{"formula": "tetragonal TiV3Rh4", "sg": "I4/mmm", "xc": "MACE-MPA-0 (machine-learned potential)", "remark": "doubtful: the cell and its end members may not have kept one structure", "mixing energy relative to TiRh and VRh in the P4/mmm structure [meV per atom]": 22.03}